Simulation summary

Crystal & Case & Functional & Remark & Al 2p3/2 relative binding energy (substrate line set to zero) [eV] \\
\hline
amorphous Al$_{2}$O$_{3}$ with 7.2 OH groups/nm² & surface Al atom (bonded to 5 O, and to F of the adsorbate; 2.0 Å below the adsorbate-free surface's top heavy atom) beside intact adsorbed SiMe3F, at a coverage of 0.90/nm² & PBEsol ΔSCF on r2SCAN+rVV10 geometries & its lab check passed, but had no case like this; one small patch, and a learned potential made the glass; the surface is metastable, as it has a lower form & 0.88 \\